Calculated properties

[r2SCAN] Ta4InPbC2 (Amm2): density of states within about 0.4 eV of the Fermi level = 0.427 states/eV per atom
[PBEsol] Sn4AgAuNi2 (C2/m, #12): bulk modulus = 106 GPa
[TM] (110)-oriented Al5Ni4Ru surface (C2/m, #12), 7.7 Å film: work function = 4.63 eV
[PBEsol] Ta5As2P3 (P-6m2, #187), Va_{Ta}⁰ (site 3 of 3), 30-atom cell, from the pure elements: defect formation energy = 4.58 eV
[r2SCAN] PtRhIr2 (P4/mmm, #123), Pt_{Ir}⁰, 32-atom cell: mean outward shift of the defect site's first shell of neighbours = 0.021 Å, largest shift of a host atom = 0.025 Å
[HSE06] BiF3 (Pnma), neutral H interstitial, 32-atom cell: calculated widest gap near the Fermi level = 3.333 eV, calculated gap between filled and empty levels = 1.762 eV, net spin moment of the cell = 1 μB, largest spin moment on one atom = 0.181 μB
[BLYP] Sn5Nb (Pmma, #51), Ti_{Nb}, 1 in 4 (remark: doubtful: it includes the strain energy of another functional's geometry): substitution energy = -0.55 eV
[PBEsol+D3] (11-20)-oriented LuNaPo2 surface (R-3m, #166), 4.4 Å film: electron affinity = 3.28 eV